At the r2SCAN+rVV10 with HSE06 band edges level, an interstitial H atom in Sr2YAlTe5 in Cmc21 (in the growth limit that most favours this defect) shows a formation energy with Fermi level at valence band top (charge +1) of 0.88 eV and a formation energy with Fermi level at valence band top (charge -1) of 2.45 eV.
At the r2SCAN meta-GGA level, the (110) surface of Cd3ZnO4 in Pmn21 (ending in ZnO over CdO) shows a calculated gap at face of 0.27 eV.
According to r2SCAN meta-GGA, the (01-12) surface of holmium oxide fluoride (HoOF) in R-3m (outermost layer OF, subsurface Ho, from the bulk band edges) (remark: 4f levels left out) has an ionization energy of 6.93 eV.
At the r2SCAN meta-GGA level, an excess electron self-trapped as a small polaron in Sr2MgGe2O7 melilite shows a trapping energy of 0.29 eV, a level below conduction band of 2.46 eV and a distortion energy of 2.17 eV.
According to r2SCAN meta-GGA, the (311) surface of rock-salt magnesium selenide (outermost layer a half layer of Se, subsurface Mg) has a calculated gap at face of 2.47 eV.
At the r2SCAN meta-GGA level, a random alloy of Zr0.5Hf0.5O2 in P21/c shows a mixing energy of 0.5 meV/atom, an interaction parameter of 0.006 eV per shared site, a density of 7.92 g/cm³ and a volume above Vegard's law of 0.0 %.
According to HSE06 hybrid DFT, Ga on C's site in C in Fd-3m has a transition level above valence band (+1/0) of 0.14 eV, a transition level below conduction band (+1/0) of 5.16 eV, a transition level above valence band (0/-1) of 1.06 eV and a transition level below conduction band (0/-1) of 4.24 eV.
At the r2SCAN with HSE06 band edges level, Mg at the Al position in ordered Ga0.5Al0.5N in I-42d (in the growth limit that most favours this defect) (remark: further charges may be stable) shows a formation energy with Fermi level at valence band top (charge 0) of 2.31 eV and a formation energy with Fermi level at valence band top (charge -1) of 3.15 eV.